DFT results

1. bare Cu(111) surface, reaction Hf(MeCp)2Me2 → C14H19Hf* + H* (by C-H scission; Hf(MeCp)2Me2 = dimethylbis(methylcyclopentadienyl)hafnium) at a full inhibitor layer of butanethiol (bound by BuSH → C4H9S* + ½ H2; 6.1 per nm²), less one molecule per cell,, 1.48 nm² slab cell, gas phase at 10 Pa: transition-state theory on rev-vdW-DF2//r²SCAN+rVV10 (remark: not checked against measurements; a product has no bond to the surface, and might desorb; an unconfirmed saddle; with estimated vibrations) log10 of the reverse rate constant in s⁻¹ at 250 °C -0.5
2. bare TiN(100), reaction C8H11O2Si* + H2 → C8H12O2Si + H* at a full inhibitor layer of trimethoxy(phenyl)silane (bound by SiPh(OMe)3 → SiC8H11O2* + CH3O*; 1.1 per nm²), 1.78 nm² cell: RPBE//r²SCAN+rVV10 (remark: r2SCAN+rVV10 missed its lab check on layers' densities and losses; its electronic state is in doubt; other bonds change too) energy barrier with respect to the adsorbed state 1.45 eV, transition-state energy relative to the separated reactants 1.47 eV, ΔE_rxn (separated reactants → adsorbed products) 0.57 eV, gaseous product desorption energy -0.59 eV
3. bare W(110) surface, reaction HfCp(OMe)3 → C8H13HfO3* + H* (by C-H scission; HfCp(OMe)3 = (cyclopentadienyl)trimethoxohafnium) at a full inhibitor layer of aniline (bound by aniline → C6H6N* + ½ H2; 2.7 per nm²), 1.48 nm² supercell: rev-vdW-DF2//r²SCAN+rVV10 (remark: not checked against measurements) transition-state energy relative to the separated reactants 0.49 eV, energy barrier with respect to the adsorbed state 1.24 eV, ETS(inhibited) − ETS(uninhibited), each at its best site 3.16 eV, ΔE_rxn (separated reactants → adsorbed products) -0.80 eV
4. SiO2(101) (α-cristobalite, OCH3 coverage 4.9 nm⁻²), reaction MoOCl4 → MoOCl4* (with its Mo=O added across a bond of the surface's Si, which opens), 1.63 nm² supercell: HSE06-D3(BJ)//r²SCAN+rVV10 (remark: r2SCAN+rVV10 missed its lab check on barriers) energy barrier with respect to the adsorbed state 3.24 eV, transition-state energy relative to the separated reactants 2.49 eV
5. amorphous Al2O3 film surface with an areal OH density of 7.2/nm², reaction O-H* + MoF6 → O-MoF5* + HF at a full inhibitor layer of butylphosphonic acid (bound by BuPO3H2 + OH* → PC4H10O3* + H2O; 5.4 per nm²), 1.11 nm² slab cell, gas phase at 10 Pa: transition-state theory on rev-vdW-DF2//r²SCAN+rVV10 (remark: not checked against measurements; from a constrained structure, not a true saddle; one patch of a glass that a learned potential made; the reference layer relaxed to a lower form; the slab has a lower form; with estimated vibrations) log10 of the first-order rate constant for reaction of the adsorbed species, in s⁻¹, at 400 °C -29.5
6. amorphous Si3N4 with 4.3 NH2 and 4.3 NH per nm², carrying the product of N-H* + Ru(dmpd)2 → N-Ru(dmpd)* + Hdmpd, H2 adsorbed, 1.16 nm² cell: HSE06-D3(BJ)//r²SCAN+rVV10 (remark: not checked against measurements; one patch of a glass that a learned potential made; the precursor's own reaction is doubtful; the slab has a lower form) energy of molecular adsorption, with negative values meaning bound -0.21 eV
7. amorphous WO3 surface bearing 4.1 OH groups per square nanometer, a model of the native oxide on W metal, MoCl5 adsorbed on a full inhibitor layer of ethanol (bound by EtOH + OH* → C2H5O* + H2O; 3.4 per nm²), less one molecule per cell,, 1.46 nm² slab cell, gas phase at 10 Pa: transition-state theory on rev-vdW-DF2//r²SCAN+rVV10 (remark: not checked against measurements; one patch of a glass that a learned potential made; with estimated vibrations) log₁₀ of the equilibrium fractional surface coverage of the undissociated molecule at 400 °C, reactions excluded -7.6
8. clean C54 TiSi2(001) versus amorphous SiO2 with 4.1 OH groups per nm², initial uptake of (1-ethyl-1,4-cyclohexadiene)(ethylbenzene)ruthenium with no inhibitor, p_precursor = 10 Pa: transition-state theory on optB88-vdW//r²SCAN+rVV10 (no better than guessing on published processes) (remark: r2SCAN+rVV10 missed its lab check on sticking probabilities; first steps on ideal surfaces, not a film's selectivity; one patch of a glass that a learned potential made; the reference surface relaxed to a lower form; the slab has a lower form; this approach missed its lab check on selectivity; uptake on SiO2 is rough; uptake on TiSi2(001) may be too high) log₁₀(r(TiSi2(001))/r(SiO2)), T = 150 °C 0.9